Q: What does transition-state theory with Eckart tunneling on ωB97M-V//ωB97X-D3(BJ) give for the ligand-exchange pathway from AlCl₃ + SiH(CH₃)₃ to AlHCl₂ + SiCl(CH₃)₃ in the gas phase (remark: not checked against measurements)?
A: The log10 k at 100 °C (high-pressure limit, k in cm³ molecule⁻¹ s⁻¹) is -20.2, the log10 k at 200 °C (high-pressure limit, k in cm³ molecule⁻¹ s⁻¹) is -19.0, the log10 k at 300 °C (high-pressure limit, k in cm³ molecule⁻¹ s⁻¹) is -18.2 and the log10 k at 400 °C (high-pressure limit, k in cm³ molecule⁻¹ s⁻¹) is -17.6.

Task: estimate the ωB97M-V/C-PCM//B3LYP-D4 with no outer waters result for H₃SiO₄⁻ binding to [Bi(H₂O)₈]³⁺ in water (giving [Bi(H₃SiO₄)(H₂O)₇]²⁺ + H₂O) (ligand, in any protonation state: silicate) (remark: the same calculation in ωB97M-V/SMD missed its lab check).
Answer: log10 of the stability constant at 25 °C 28.1

Q: What does ωB97M-V//ωB97X-D3(BJ) give for I loss from InBr₂I⁺ to give InBr₂⁺ in the gas phase (remark: not checked against measurements)?
A: The 0 K dissociation energy is 0.63 eV.

Task: estimate the LC-ωPBE-D3(BJ)/SMD//B3LYP-D4 result for the aqueous cleavage of the Si-O bond of Si(OH)3-OH by OH⁻ (3 extra explicit H2O, [etchant] = 1 M, associative pathway) (remark: this method missed its lab check).
Answer: Gibbs free energy of the reactant complex relative to the separated reactants at 25 °C -1.6 kJ mol⁻¹, Gibbs free energy of the first transition state (Si-O bond formation) relative to the separated reactants at 25 °C 48.3 kJ mol⁻¹, ΔG(INT) vs. separated reactants (adduct, 25 °C) 18.9 kJ mol⁻¹, G_rel(TS2) at 25 °C (Si–O bond rupture, isolated reactants = 0) 46.1 kJ mol⁻¹ and G(product complex) − G(separated reactants) at 25 °C -6.2 kJ mol⁻¹